Simulation summary

formula, symmetry, system, method, remark, result
BiCsS2, "R3m, rhombohedral", -, r2SCAN+rVV10, doubtful: it includes the strain energy of another functional's geometry, enthalpy of formation -0.96 eV/atom
Co2CuMo4Ni, "Pmm2, orthorhombic", 2/2 SL, DFT-PBEsol, -, calculated band gap 0.00 eV
Al2CuRu2, "P4/m, tetragonal", 1/1 SL, DFT (LDA), doubtful: it includes the strain energy of another functional's geometry, enthalpy of formation -0.38 eV/atom
Mo3NbTa2, "C2/m, monoclinic", -, DFT (r2SCAN), -, "near-Fermi-level density of states (DOS, window half-width ≈ 0.4 eV) 0.693 states/eV per atom"
AsMgP, "I212121, orthorhombic", 1/1 SL, SG4, -, enthalpy of formation -0.28 eV/atom
Hf3N, "R-3c, rhombohedral", -, DFT (r2SCAN), -, lattice parameter a 5.549 Å; c lattice constant 15.50 Å; ρ 13.25 g/cm³; average nearest-neighbor distance 2.229 Å; mean interatomic distance between hafnium and its 2 nearest neighbouring atoms 2.229 Å
NY3Zn, "Pm-3m, cubic", -, HISS, -, "near-Fermi-level density of states (DOS, window half-width ≈ 0.4 eV) 0.477 states/eV per atom"
Co4SnU, "F-43m, cubic", -, WC, -, "near-Fermi-level density of states (DOS, window half-width ≈ 0.4 eV) 1.369 states/eV per atom"
Rb2Pt3Se2S2, Cmmm, 2 + 2 superlattice, DFT (r2SCAN), -, mean interatomic distance between selenium and its 3 nearest neighbouring atoms 2.466 Å
FPSrZn, "P4/nmm, tetragonal", -, DFT (r2SCAN), -, median photon energy hν for optical transitions 5.009 eV
CoGe2PdPt6Si2, "Pm, monoclinic", 1/1 SL, hybrid DFT (HSE06), -, calculated band gap 0.00 eV
NSc3Zn, "Pm-3m, cubic", -, PET-MAD-S 1.6 (machine-learned potential), -, volume per atom 16.7 Å3/atom